Calculated properties

crystal  symmetry  system  method  remark  result
Nb4Ru5Zn (110) surface  #123  8.9 Å film  HSE06  -  work function φ 4.58 eV
Na2AgCl3  #139  -  r2SCAN  -  electron effective mass 0.40 m₀
TaMnRuGa (110) surface  #216  4.3 Å film  PBEsol  -  surface energy σ 2.33 J/m^2
HfZrIr3W  #160  -  RPA@r²SCAN  doubtful: the cell and its end members may not have kept one structure  energy of mixing ΔE_mix (reference states: HfZrW4 and HfZrIr4, both in space group F-43m) -109.4 meV per atom
Co2ZnSi  #225  -  MACE-MPA-0 (machine-learned potential)  -  heat of formation -0.31 eV per atom
V7Pt (100) surface  #139  4.2 Å film  r²SCAN+SOC  -  mean density of states in a window of roughly ±0.2 eV centred on EF 1.541 states/eV per atom
InAl3B4As8  #8  -  r2SCAN  -  mean density of states in a window of roughly ±0.4 eV centred on EF 0.056 states/eV per atom
Hf5MoN6 (10-10) surface  #189  13.8 Å film  r2SCAN  -  average nearest-neighbor distance 2.183 Å; separation of the film's two opposite outermost atomic planes 12.24 Å; shortest interatomic distance 2.047 Å